reaction Rh(EtCp)(chd)* → Rh(chd)* + (EtCp)* on Rh(111) precovered with 7.6 O per nm², 1.57 nm² cell, chd: 1,3-cyclohexadiene / rev-vdW-DF2 (remark: this method missed its lab check on clean surfaces' barriers; the layer has a lower arrangement that the search missed; counts from the reactant's rearranged layer; the top may be too high, as its layer is in a higher form than the reactant's; the search may have missed a lower arrangement of the layer; the clean surface's value is doubtful; DFT didn't follow the whole path; it binds differently on the clean surface) / coverage-induced shift of the transition-state energy from its clean-surface value, both relative to the gas phase 1.16 eV
reaction Ir(acac)(CO)2* + O* → Ir(CH3C(O)CC(CH3)O)(CO)2* + OH* on Ir(211) precovered with 7.7 O per nm², 1.82 nm² cell, acac: acetylacetonate / RPBE//rev-vdW-DF2 / coverage-induced shift of the transition-state energy from its clean-surface value, both relative to the gas phase 2.63 eV
conversion of surface-bound CH$_3$CH(CH$_3$)OH to surface-bound CH$_3$C(CH$_3$)OH and one H adatom on Mo(110) with acac preadsorbed at an areal density of 2.3 nm⁻², 1.75 nm² cell, acac: acetylacetonate / optB88-vdW//rev-vdW-DF2 (remark: the same calculation in rev-vdW-DF2 missed its lab check on clean surfaces' barriers; the layer has a lower arrangement that the search missed; the barrier may be too high, as the path starts above the reactants' lowest state; the clean surface's cell may differ in width) / coverage-induced shift of the transition-state energy from its clean-surface value, both relative to the gas phase 0.93 eV
elementary step Si$_2$Cl$_6$(ads) → SiCl$_2$SiCl$_3$(ads) + Cl(ads) on CH$_2$CHCH$_2$-precovered (1.9 nm⁻²) δ-Ni$_2$Si(100) with Ni termination, indexed in the b < a < c setting, supercell area of 1.05 nm² / RPBE//rev-vdW-DF2 (remark: the saddle is mainly another motion than the bond's breaking; the clean surface's value is doubtful) / coverage-induced shift of the transition-state energy from its clean-surface value, both relative to the gas phase 0.64 eV
dissociation of Al(CH$_3$)$_2$Cl* into Al(CH$_3$)Cl* and CH$_3$* on the Al-terminated Al$_3$Ta(110) slab precovered by N(CH$_3$)$_2$ at 3.6 per nm², supercell area of 1.4 nm² / r2SCAN+rVV10//rev-vdW-DF2 (remark: the same calculation in rev-vdW-DF2 missed its lab check on clean surfaces' barriers; the layer rearranges into a higher form than its reference, and a lower one may exist; the clean surface was searched harder than the layer; the clean surface's value is doubtful) / coverage-induced shift of the transition-state energy from its clean-surface value, both relative to the gas phase 0.97 eV
elementary step SiH$_3$CH$_3$* → CH$_3$* + SiH$_3$* over the Si termination of Mo$_3$Si(110) in the presence of preadsorbed fluorine (17.7 atoms/nm²), supercell area of 1.35 nm² / optB88-vdW//rev-vdW-DF2 (remark: the same calculation in rev-vdW-DF2 missed its lab check on clean surfaces' barriers; the surface itself rearranges; the layer rearranges into a higher form than its reference, and a lower one may exist; only an estimate, as no saddle converged; it binds differently on the clean surface) / coverage-induced shift of the transition-state energy from its clean-surface value, both relative to the gas phase 3.86 eV
the reaction N2O* → N2* + O* on Ru(0001) precovered with 1.3 dmpd per nm², 1.59 nm² cell, dmpd: 2,4-dimethylpentadienyl / optB88-vdW//rev-vdW-DF2 (remark: the same calculation in rev-vdW-DF2 missed its lab check on clean surfaces' barriers; the clean surface's value is doubtful; the clean surface's cell may differ in width) / coverage-induced shift of the transition-state energy from its clean-surface value, both relative to the gas phase -0.26 eV
reaction Ti(N(CH3)2)2Cl2* → Ti(N(CH3)2)Cl2* + N(CH3)2* on Si-terminated C54-TiSi2(111) precovered with 5.1 I per nm², supercell area of 1.36 nm² / r2SCAN+rVV10//rev-vdW-DF2 (remark: the same calculation in rev-vdW-DF2 missed its lab check on clean surfaces' barriers; the surface itself rearranges; only an estimate, as no saddle converged; it binds differently on the clean surface) / coverage-induced shift of the transition-state energy from its clean-surface value, both relative to the gas phase 1.72 eV